Calculated properties

formula	symmetry	theory	result
ZrAgAu	P21/m	DFT (r2SCAN)	elastic constant C11 235 GPa; elastic constant C12 82.7 GPa; elastic constant C13 111 GPa; elastic constant C22 220 GPa; elastic constant C23 81.9 GPa; elastic constant C33 221 GPa
PdMo(NH3)4O4	I41/amd	r2SCAN+rVV10	elastic constant C11 63.7 GPa; elastic constant C12 36.7 GPa; elastic constant C13 14.9 GPa; elastic constant C33 47.1 GPa; elastic constant C44 1.6 GPa; elastic constant C66 22.6 GPa
Mg2Ga2S5	P-3m1, no. 164	r2SCAN+rVV10	elastic constant C11 122 GPa; elastic constant C12 42.7 GPa; elastic constant C13 16.4 GPa; elastic constant C33 61.1 GPa; elastic constant C44 16.5 GPa; elastic constant C14 1.9 GPa
C12H24CdCl6N4O2	P-1, no. 2	r2SCAN+rVV10	elastic constant C44 11.1 GPa; elastic constant C55 5.8 GPa; elastic constant C66 11.7 GPa; elastic constant C14 0.6 GPa; elastic constant C15 -1.5 GPa; elastic constant C16 -1.6 GPa